a vacancy on the O sublattice at the 180° ferroelectric domain wall on (010) in polar orthorhombic (Pca2₁) HfO₂ (with the tetragonal pattern kept and the polar layers in register, at -2% biaxial strain across the polar axis, charge +2, defect at (0.25, 0.75, 0.25) of the non-polar parent's cell, 3-fold O site, one defect per 52 Å² of wall) was studied in PBEsol on r²SCAN+rVV10 geometries (remark: not checked against measurements; the two domains differ here, though by symmetry they shouldn't; the periodic cell distorts the wall's potential step; the wall slides freely from some places; the wall is held partway through a step, so it depends on the defects' spacing; uncorrected for its images' field, which can attract the wall), where its binding energy to the wall (positive if they attract) equals 0.727 eV. ZrO₂ (polar orthorhombic Pca2₁) doped with Mg on 6.25% of the cation sublattice and charge-balanced by vacancies on 3.12% of O sites ((001) film at 0% biaxial strain, one quasi-random Zr30Mg2O62 cell, uniform polarization reversal with the polar and spacer layers swapping roles) was studied in r2SCAN (remark: not checked against measurements; the polar phase is strongly distorted), where its switching barrier equals 29.0 meV per formula unit, its energy of the reversed state relative to the start, with the dopants left in place equals 25.5 meV per formula unit and its spontaneous polarization (half the charge switched along c) equals 40.5 μC/cm². The metal atom (of those within 4 Å) whose 1s level changes most at an O vacancy (charge +2) in indium gallium oxide (amorphous, 1 In per 5 Ga) was studied in HSE06 on r²SCAN geometries (remark: such values missed their lab check, which had only other elements; a learned potential made the glass; some sites aren't minima in HSE06; most sites include a lasting rearrangement of the glass), where its size of the quadrupole coupling C_Q of ¹¹⁵In (mean over 6 sites where that is In) equals 270 MHz, its size of the quadrupole coupling C_Q of ¹¹⁵In (lowest of 6 sites where that is In) equals 174 MHz, its size of the quadrupole coupling C_Q of ¹¹⁵In (highest of 6 sites where that is In) equals 388 MHz and its scatter (1σ) of the size of the quadrupole coupling C_Q of ¹¹⁵In (over 6 sites where that is In) equals 91 MHz. the reaction Al(EtCp)I2* → AlI2* + (EtCp)* on Al-terminated Ni2Al3(10-11) was studied in harmonic transition-state theory on r²SCAN+rVV10//rev-vdW-DF2 (remark: the same calculation in rev-vdW-DF2 missed its lab check on barriers), where its log10 of the backward rate constant in s⁻¹ (300 °C, per site at unit coverages) equals 7.8 and its log10 of the reaction probability per collision from the gas (300 °C) equals 0.0.